{"formula": "zircon-type ZrSiO4", "case": "aluminum–aluminum complex (AlSi–AlSi), charge -1, spin 1/2, about Cs symmetry, nucleus: Al with 4 O at 1.70 to 1.81 Å, part of the defect, 1.81 Å from the atom with the most spin", "xc": "HSE", "remark": "this charge is never the stable one; the isotropic part lacks core polarization", "principal ²⁷Al hyperfine value (smallest in size) [MHz]": -18.7, "principal ²⁷Al hyperfine value (middle in size) [MHz]": -22.6, "principal ²⁷Al hyperfine value (largest in size) [MHz]": -23.4}
{"formula": "alpha-Al2O3", "case": "germanium–nitrogen complex (GeAl–NO), charge +1, spin 1/2, about C1 symmetry, nucleus: Al with 5 O at 1.86 to 1.98 Å and 1 N at 1.92 Å, 1.92 Å from the atom with the most spin", "xc": "HSE", "remark": "the isotropic part lacks core polarization", "principal ²⁷Al hyperfine value (smallest in size) [MHz]": -18.9, "principal ²⁷Al hyperfine value (middle in size) [MHz]": -22.3, "principal ²⁷Al hyperfine value (largest in size) [MHz]": -22.5}
{"formula": "monoclinic ZrO2", "sg": "#14", "case": "aluminum–nitrogen complex (AlZr–NO), charge +1, spin 1/2, on the O site with 3 Zr at a mean 2.09 Å, about C1 symmetry, nucleus: Al with 4 O at 1.79 to 2.08 Å and 1 N at 1.93 Å, part of the defect, 1.93 Å from the atom with the most spin", "xc": "HSE", "remark": "this charge is never the stable one; the isotropic part lacks core polarization", "principal ²⁷Al hyperfine value (smallest in size) [MHz]": -27.1, "principal ²⁷Al hyperfine value (middle in size) [MHz]": -29.0, "principal ²⁷Al hyperfine value (largest in size) [MHz]": -29.6}
{"formula": "AlN", "case": "boron–oxygen complex (BAl–ON), charge 0, spin 1/2, about Cs symmetry, nucleus: Al with 4 N at 1.88 to 1.94 Å, 3.25 Å from the atom with the most spin", "xc": "HSE", "remark": "the isotropic part lacks core polarization", "principal ²⁷Al hyperfine value (smallest in size) [MHz]": 71.4, "principal ²⁷Al hyperfine value (middle in size) [MHz]": 71.5, "principal ²⁷Al hyperfine value (largest in size) [MHz]": 81.3}
{"formula": "cubic Y2O3", "sg": "#206", "case": "aluminum–aluminum complex (AlY–AlY), charge -1, spin 1/2, on the Y site with 6 O at a mean 2.28 Å and the Y site with 6 O at a mean 2.28 Å, about C1 symmetry, nucleus: Al with 4 O at 1.82 to 1.86 Å, part of the defect, 3.26 Å from the atom with the most spin", "xc": "HSE", "remark": "the isotropic part lacks core polarization", "principal ²⁷Al hyperfine value (smallest in size) [MHz]": 27.9, "principal ²⁷Al hyperfine value (middle in size) [MHz]": 28.2, "principal ²⁷Al hyperfine value (largest in size) [MHz]": 30.0}
{"formula": "monoclinic HfO2", "sg": "P21/c", "case": "Al on Hf's site next to In on Hf's site, charge -1, spin 1/2, about C1 symmetry, nucleus: Al with 6 O at 1.84 to 2.18 Å, part of the defect, 1.87 Å from the atom with the most spin", "xc": "HSE", "remark": "this charge is never the stable one; the isotropic part lacks core polarization", "principal ²⁷Al hyperfine value (smallest in size) [MHz]": -13.1, "principal ²⁷Al hyperfine value (middle in size) [MHz]": -15.6, "principal ²⁷Al hyperfine value (largest in size) [MHz]": -16.2}